DFT results

When HfZrTi6Pd8In4Sb4 [C2] is calculated with PBEsol (remark: doubtful), the mean electron effective mass is 1.05 m_e.

We ran r2SCAN on Pt substituting for Nb in ferroelectric LiNbO3 [R3c] (1 in 8) and found that its lattice constant a is 5.122 Å, its lattice constant c is 13.81 Å, its mean distance from the doped site to its 6 nearest neighbours is 1.989 Å and its change in volume per atom is -0.878 %.